{"formula": "reaction Ti(C6H6)* → Ti(cyclo[CCHCHCHCHCH])* + H* on Si-terminated TiSi(210) (axes b < c < a)", "xc": "harmonic transition-state theory on optB88-vdW//rev-vdW-DF2", "remark": "the same calculation in rev-vdW-DF2 missed its lab check on barriers; the barrier may be too low, as DFT didn't follow the whole path", "log10 of the forward rate constant in s⁻¹ (200 °C)": 2.3, "log10 of the forward rate constant in s⁻¹ (300 °C)": 4.1, "log10 of the forward rate constant in s⁻¹ (400 °C)": 5.4, "log10 of the backward rate constant in s⁻¹ (300 °C, per site at unit coverages)": 4.0}
{"formula": "surface reaction HF(ads) → F(ads) + H(ads) on Mo(110)", "xc": "harmonic transition-state theory on r²SCAN+rVV10//rev-vdW-DF2", "remark": "the same calculation in rev-vdW-DF2 missed its lab check on barriers", "log10 of the forward rate constant in s⁻¹ (200 °C)": 12.1, "log10 of the forward rate constant in s⁻¹ (300 °C)": 12.1, "log10 of the forward rate constant in s⁻¹ (400 °C)": 12.1, "log10 of the backward rate constant in s⁻¹ (300 °C, per site at unit coverages)": -3.4, "log10 of the reaction probability per collision from the gas (300 °C)": 0.0}
{"formula": "dissociation of adsorbed CH3NCCH into adsorbed CH3N and CHC on the Al-terminated RuAl(100) surface", "xc": "harmonic transition-state theory on rev-vdW-DF2", "remark": "this method missed its lab check on barriers", "log10 of the forward rate constant in s⁻¹ (200 °C)": 1.3, "log10 of the forward rate constant in s⁻¹ (300 °C)": 3.5, "log10 of the forward rate constant in s⁻¹ (400 °C)": 5.0, "log10 of the backward rate constant in s⁻¹ (300 °C, per site at unit coverages)": 8.0}
{"formula": "the reaction cyclo[CCCHCHCH]* → CHCHCHCC* on Al-terminated θ-CuAl2(001)", "xc": "harmonic transition-state theory on rev-vdW-DF2", "remark": "this method missed its lab check on barriers; the surface itself rearranges", "log10 of the forward rate constant in s⁻¹ (200 °C)": -3.9, "log10 of the forward rate constant in s⁻¹ (300 °C)": -0.9, "log10 of the forward rate constant in s⁻¹ (400 °C)": 1.2}
{"formula": "dissociation of adsorbed CHCC into adsorbed CH and C2 on the Al-terminated Al3Ti(110) surface", "xc": "harmonic transition-state theory on RPBE//rev-vdW-DF2", "log10 of the forward rate constant in s⁻¹ (200 °C)": -5.1, "log10 of the forward rate constant in s⁻¹ (300 °C)": -1.9, "log10 of the forward rate constant in s⁻¹ (400 °C)": 0.3, "log10 of the backward rate constant in s⁻¹ (300 °C, per site at unit coverages)": 5.2}
{"formula": "BH2* dissociation to BH* + H* at the (110) surface of tungsten", "xc": "harmonic transition-state theory on RPBE//rev-vdW-DF2", "log10 of the forward rate constant in s⁻¹ (200 °C)": 9.9, "log10 of the forward rate constant in s⁻¹ (300 °C)": 10.5, "log10 of the forward rate constant in s⁻¹ (400 °C)": 10.9, "log10 of the backward rate constant in s⁻¹ (300 °C, per site at unit coverages)": 9.5}
{"formula": "MoBr* + H* → Mo* + HBr* on the silicon-terminated (112) surface of tetragonal MoSi2", "xc": "harmonic transition-state theory on r²SCAN+rVV10//rev-vdW-DF2", "remark": "the same calculation in rev-vdW-DF2 missed its lab check on barriers", "log10 of the forward rate constant in s⁻¹ (200 °C, per site at unit coverages)": -16.2, "log10 of the forward rate constant in s⁻¹ (300 °C, per site at unit coverages)": -11.1, "log10 of the forward rate constant in s⁻¹ (400 °C, per site at unit coverages)": -7.5, "log10 of the backward rate constant in s⁻¹ (300 °C, per site at unit coverages)": 11.3}
{"formula": "ring-to-chain isomerization of adsorbed C6 on Si-terminated CoSi2(111)", "case": "chain-C6: a chain of bare carbon atoms, ring-C6: a ring of bare carbon atoms", "xc": "harmonic transition-state theory on r²SCAN+rVV10//rev-vdW-DF2", "remark": "the same calculation in rev-vdW-DF2 missed its lab check on barriers", "log10 of the forward rate constant in s⁻¹ (200 °C)": 8.0, "log10 of the forward rate constant in s⁻¹ (300 °C)": 8.9, "log10 of the forward rate constant in s⁻¹ (400 °C)": 9.6}
{"formula": "CH3CH2OH* dissociation to CH3CH2O* + H* at the (0001) surface of ruthenium", "xc": "harmonic transition-state theory on r²SCAN+rVV10//rev-vdW-DF2", "remark": "the same calculation in rev-vdW-DF2 missed its lab check on barriers", "log10 of the forward rate constant in s⁻¹ (200 °C)": 6.9, "log10 of the forward rate constant in s⁻¹ (300 °C)": 7.9, "log10 of the forward rate constant in s⁻¹ (400 °C)": 8.6, "log10 of the backward rate constant in s⁻¹ (300 °C, per site at unit coverages)": 0.3, "log10 of the reaction probability per collision from the gas (300 °C)": -0.2}
{"formula": "elementary step CCN* → CN* + C* on CoAl(110) with mixed Al/Co termination", "xc": "harmonic transition-state theory on rev-vdW-DF2", "remark": "this method missed its lab check on barriers", "log10 of the forward rate constant in s⁻¹ (200 °C)": 0.8, "log10 of the forward rate constant in s⁻¹ (300 °C)": 2.9, "log10 of the forward rate constant in s⁻¹ (400 °C)": 4.4, "log10 of the backward rate constant in s⁻¹ (300 °C, per site at unit coverages)": -1.4}
{"formula": "the reaction CH3N(CH)CH3* → N(CH3)2* + CH* on Al/Ni-terminated NiAl(110)", "xc": "harmonic transition-state theory on rev-vdW-DF2", "remark": "this method missed its lab check on barriers", "log10 of the forward rate constant in s⁻¹ (200 °C)": 5.1, "log10 of the forward rate constant in s⁻¹ (300 °C)": 6.6, "log10 of the forward rate constant in s⁻¹ (400 °C)": 7.7, "log10 of the backward rate constant in s⁻¹ (300 °C, per site at unit coverages)": 5.2}
{"formula": "the reaction Mo((CH3)3CN)2(N(CH3)2)(NH)* → Mo((CH3)3CN)2(NH)* + N(CH3)2* on Mo/N-terminated β-Mo2N(001)", "xc": "harmonic transition-state theory on r²SCAN+rVV10//rev-vdW-DF2", "remark": "the same calculation in rev-vdW-DF2 missed its lab check on barriers; the program warned about an electronic state", "log10 of the forward rate constant in s⁻¹ (200 °C)": 4.5, "log10 of the forward rate constant in s⁻¹ (300 °C)": 6.0, "log10 of the forward rate constant in s⁻¹ (400 °C)": 7.1, "log10 of the backward rate constant in s⁻¹ (300 °C, per site at unit coverages)": 8.0}
{"formula": "reaction Ta((CH3)3CNH2)N* → TaN* + (CH3)3CNH2* on N-terminated ε-TaN(10-11)", "xc": "harmonic transition-state theory on RPBE//rev-vdW-DF2", "log10 of the forward rate constant in s⁻¹ (200 °C)": -4.3, "log10 of the forward rate constant in s⁻¹ (300 °C)": -1.3, "log10 of the forward rate constant in s⁻¹ (400 °C)": 0.9, "log10 of the backward rate constant in s⁻¹ (300 °C, per site at unit coverages)": -1.7}
{"formula": "reaction Ti(N(CH3)2)2CpN* + H* → Ti(N(CH3)2)CpN* + HN(CH3)2* on N/Ti-terminated TiN(100)", "xc": "harmonic transition-state theory on rev-vdW-DF2", "remark": "this method missed its lab check on barriers", "log10 of the forward rate constant in s⁻¹ (200 °C, per site at unit coverages)": 3.7, "log10 of the forward rate constant in s⁻¹ (300 °C, per site at unit coverages)": 5.4, "log10 of the forward rate constant in s⁻¹ (400 °C, per site at unit coverages)": 6.6, "log10 of the backward rate constant in s⁻¹ (300 °C, per site at unit coverages)": -4.1}
{"formula": "elementary step CH3C(CH)CH2* → CH3C(CH)CH* + H* at the Al/Ir-terminated (110) surface of IrAl", "xc": "harmonic transition-state theory on r²SCAN+rVV10//rev-vdW-DF2", "remark": "the same calculation in rev-vdW-DF2 missed its lab check on barriers", "log10 of the forward rate constant in s⁻¹ (200 °C)": 11.1, "log10 of the forward rate constant in s⁻¹ (300 °C)": 11.6, "log10 of the forward rate constant in s⁻¹ (400 °C)": 11.9, "log10 of the backward rate constant in s⁻¹ (300 °C, per site at unit coverages)": 6.5}
{"formula": "the reaction Rh(cyclo[CCHCHCHCH])(cod)* → Rh(cod)* + cyclo[CCHCHCHCH]* on Rh(111)", "case": "cod: 1,5-cyclooctadiene", "xc": "harmonic transition-state theory on rev-vdW-DF2", "remark": "this method missed its lab check on barriers", "log10 of the forward rate constant in s⁻¹ (200 °C)": 5.7, "log10 of the forward rate constant in s⁻¹ (300 °C)": 7.0, "log10 of the forward rate constant in s⁻¹ (400 °C)": 7.9, "log10 of the backward rate constant in s⁻¹ (300 °C, per site at unit coverages)": 11.1}